Calculated properties

Within PBEsol, the (110) surface plane of ZrSnS₄ (space group No. 74) (5.1 Å film) is found to have a surface energy σ of 0.4 J/m^2. In substituting for Sn in Cd2HfSnO6 (space group R3) (1 in 4) was studied in PBEsol, where its ΔE_sub equals 2.4 eV.